{"formula": "B2 Ir1 Ru1", "sg": "#187", "xc": "r2SCAN", "formation energy [eV/atom]": -0.30}